Simulation summary

We ran r2SCAN meta-GGA on MnIn2AlS6 (C2/c) and found that its magnitude of the In quadrupole coupling constant is 118 MHz, its highest pure quadrupole resonance frequency of indium is 18.6 MHz, its principal component of the electric field gradient at the aluminum site is 0.71 ×10²¹ V/m², its aluminum electric field gradient (EFG) asymmetry parameter is 0.16, its magnitude of the Al quadrupole coupling constant is 2.51 MHz and its highest pure quadrupole resonance frequency of aluminum is 0.748 MHz.
We ran r2SCAN shifted to the HSE06 gap on Sr4ZrTi3O12 (P4/mmm) and found that its refractive index extrapolated to infinite wavelength is 2.15, its ε_inf is 4.62, its optical constant n at 589 nm is 2.22, its optical birefringence (λ → ∞) is 0.014, its 589 nm birefringence is 0.014 and its Abbe value is 21.
We ran r2SCAN+rVV10 on Pt(NH3)2(OH)2Cl2 (P2_1/m) and found that its electron effective mass along b is 1.5 m_0, its conduction-band effective mass 11° off the bc-plane normal is 2.9 m_0 and its effective electron mass at 11° to the c direction is 4.5 m_0.
When C4H4CoN2O6V2 (C2/c) is calculated with r2SCAN+rVV10, the E above hull is 150 meV per atom, the cohesive energy of the solid is 5.38 eV/atom and the crystallographic density D_x is 2.77 g/cc.